PET-OMat-S (machine-learned potential) gives the (10-10) facet of Ti3Co2Au3 (P-62m) (11.8 Å film) a surface energy of 2.08 J/m2.

DFT (LDA) predicts that the (110) surface of Na5Cl4Br (C2/m) (7.6 Å film) (remark: doubtful: it includes the strain energy of another functional's geometry) has a surface energy of 0.44 J/m2.